Calculated properties

rhombohedral BaCu2Mg (R-3m) by DFT-LDA => D(E) averaged from about 0.2 eV below to about 0.2 eV above E_F 0.562 states/eV per atom, Fermi-surface average of v_F 5.120 10⁵ m/s
trigonal Cd4SSeTe2 (P3m1) by HSE => heat of formation -0.7 eV atom⁻¹
VNb4 (R-3m), on the lattice of VMo4 by GGA-PBEsol => D(E) averaged from about 0.2 eV below to about 0.2 eV above E_F 1.434 states/eV per atom, direction-averaged Drude plasma frequency 8.077 eV, intraband plasma frequency ω_p (E ∥ ab) 7.995 eV, ħω_p,c 8.239 eV, orientation-averaged ρλ product 4.273 10⁻¹⁶ Ω m², basal-plane ρλ 4.327 10⁻¹⁶ Ω m²
monoclinic Cs2F4RbTl (P2/m) by HSE => calculated bandgap 5.4 eV
HgZn3Te2S2 (Cm) by WC (remark: doubtful) => hole effective mass m_h* harmonically averaged over directions 0.225 m_0
Ca4TeSeF4 (Cmmm) by HSE => calculated bandgap 2.9 eV
Ba2ScBiO6 (R-3), +1% biaxial strain in the (0001) plane by HSE (remark: without LO-TO splitting) => maximum zone-center phonon frequency (no LO-TO splitting) 716 cm^-1
orthorhombic GeSi2 (Imma), +1% [010] uniaxial strain by DFT-LDA => cell volume per atom 21 Å3/atom
tetragonal KLiMoSe4 (I-4) by HSE => calculated direct band gap 2.103 eV
tetragonal CoCu5 (P4/mmm) by DFT-LDA => D(E) averaged from about 0.2 eV below to about 0.2 eV above E_F 0.651 states/eV per atom, spin polarization around the Fermi energy -51.59 %, largest on-site spin moment 1.541 Bohr magnetons
rhombohedral In2O6SnSr (R3), fixed CaIn2SnO6 cell by r2SCAN+D3(BJ) => average ε_∞ 4.007, directionally averaged long-wavelength refractive index 2.002, birefringence Δn (n_e − n_o) -0.044
orthorhombic Al5As2P2Sb (Imm2), 6 GPa by HSE => calculated direct band gap 1.530 eV